arsenic vacancy (V_As) close to the interface of indium-terminated InAs(001) with Al2O3, at 2.0 Å into InAs off interface 1, the cation-terminated InAs (001) upper face bordering Al2O3, with bonds to 4 In
functional: TASK
remark: one site in one model; one charge is only metastable; includes a wider rearrangement of the stack; not converged with the cell's size; the same calculation in HSE06 missed its lab check
thermodynamic charge transition level ε(-2/-3) referenced to the InAs valence band maximum: 1.14 eV

near-interface In vacancy at HfO2 on In-terminated InAs(001), interface 2: lower cation-terminated InAs(001) against HfO2, depth in InAs: 1.0 Å, nearest neighbors of site: 2 As + 2 O
functional: HISS
remark: one site in one model; one charge is only metastable; includes a wider rearrangement of the stack; the same calculation in HSE06 missed its lab check
thermodynamic charge transition level ε(-2/-3) referenced to the InAs valence band maximum: 0.82 eV